Calculated properties

gas-phase reaction B(iBu)Cl2 → BHCl2 + Me2C=CH2 by transition-state theory on ωB97M-V//PBE0-D3(BJ) (remark: not checked against measurements) → base-10 logarithm of the high-pressure limiting rate constant (in s⁻¹) at 200 °C -2.8, base-10 logarithm of the high-pressure limiting rate constant (in s⁻¹) at 300 °C -0.1, base-10 logarithm of the high-pressure limiting rate constant (in s⁻¹) at 400 °C 1.9
SiH(CH3)3* → SiH(CH3)2* + CH3* on Ir(111) by rev-vdW-DF2 (remark: not checked against measurements) → reaction energy E_rxn, non-interacting separate adsorbates -0.86 eV